compound; symmetry; case; method; remark; result; measured
γ-Ni; -; -; PBEsol; -; "elastic constant C12 183.1 GPa; elastic constant C44 145.8 GPa; largest spin moment on one atom 0.644 μB"; C12 147.3 GPa (fcc), C44 118 GPa (fcc, single crystal, 298 K), ordered moment 0.6 μB (fcc, for Ni, 0 K, neutron diffraction)
RuRhNiAl₃; #99; -; MACE-MPA-0 (machine-learned potential); -; "shear modulus (Hill average) 104.0 GPa; Young's modulus (Hill average) 262.5 GPa; elastic constant C11 311.2 GPa; elastic constant C12 126.2 GPa; elastic constant C13 116.8 GPa; elastic constant C33 316.2 GPa"; -
Cd₂Zn₃O₅; #160; -; PBEsol; -; formation energy -1.25 eV/atom; -
Nb₂Se₃Te; -; two-dimensional crystal; PET-OMAD-S (machine-learned potential); -; formation energy -0.75 eV/atom; -
Hf₂Ni₂Al; #127; -0.8% biaxial strain in the (001) plane; PBE; -; volume 16.0 Å³/atom; -
GaAlO₃; #148; -1.2% uniaxial strain along [0001]; LDA; -; mean electron effective mass 0.32 m_e; -
RuNiCu3; I4mm; -; PBE; -; "density of states within about 0.2 eV of the Fermi level 1.017 states/eV per atom; Drude plasma energy (mean over directions) 5.036 eV; Drude plasma energy (in the basal plane) 5.696 eV; Drude plasma energy (along c) 3.344 eV; resistivity times mean free path, ρλ (mean over directions) 7.527 10⁻¹⁶ Ω m²; resistivity times mean free path, ρλ (in the basal plane) 5.768 10⁻¹⁶ Ω m²"; -
CdSnS2; P4mm; -; optB88-vdW; -; calculated band gap 0.00 eV; -
SrCaRu₂O₆; #123; at 8 GPa; r2SCAN; doubtful; "density of states within about 0.2 eV of the Fermi level 0.202 states/eV per atom; largest spin moment on one atom 1.061 μB"; -
TiCo₂As₁₂; #15; -; PBE; -; formation energy -0.22 eV/atom; -
thortveitite-type In₂Si₂O₇; -; -; HSE06@PBE; -; calculated smallest direct gap 4.696 eV; -
CuAu-ordered Ga₂AsP; -; -; r2SCAN; without LO-TO splitting; highest zone-center phonon frequency 350 cm-1; -